DFT results

At the DFT (r2SCAN) level, TaPtCu (Pnma) shows a bulk modulus B of 229 GPa.
According to r2SCAN+U, Na3HfWO5 (C2/m) has a bulk modulus B of 98 GPa.